Task: estimate the HSE result for interstitial H near the interface of Si4O5N2 on Si(001) (4.3 Å into the amorphous Si4O5N2 from interface 1, bonded to 1 N at charge +1, bonded to 1 Si at charge -1) (remark: one site in one model; this method missed its lab check).
Answer: isotropic H-1 hyperfine coupling of the atom with the most spin (charge state 0) 1456.9 MHz

Task: estimate the HSE result for interstitial hydrogen close to the interface between Al2O3 and GaN(0001) (in GaN, 2.5 Å from the Ga-face GaN(0001)/Al2O3 interface (no. 1), bonded to 1 N for q = +1 and 2 Ga for q = -1) (remark: one site in one model; this method missed its lab check).
Answer: isotropic H-1 hyperfine coupling of the atom with the most spin (charge state 0) 1181.0 MHz

Q: What does HSE give for H interstitial near the m-HfO2(001)/a-SiO2 interface (4.4 Å from interface 2 in a-SiO2, bonded to 1 O for q = +1 and to 1 Si for q = -1) (remark: one site in one model; this method missed its lab check)?
A: The isotropic H-1 hyperfine coupling of the atom with the most spin (charge state 0) is 1469.6 MHz.

Task: estimate the HSE result for interstitial H near the interface of pseudomorphic Al0.25Ga0.75N on GaN(0001) (2.5 Å into the Al0.25Ga0.75N from interface 1, the Ga face, (0001), of GaN against Al0.25Ga0.75N, bonded to 1 N at charge +1, bonded to 3 Ga at charge -1) (remark: one site in one model; this method missed its lab check).
Answer: isotropic H-1 hyperfine coupling of the atom with the most spin (charge state 0) 1183.2 MHz